{"formula": "monoclinic Cu2SiS3", "xc": "r2SCAN+rVV10", "lattice contribution to the thermal conductivity at 300 K, maximized over direction (Boltzmann equation, r2SCAN functional) [W/m·K]": 5.45}
{"formula": "Ga2SbAs", "sg": "I-42d, No. 122", "xc": "r2SCAN+rVV10", "average volume per atom [Å^3/atom]": 25.3}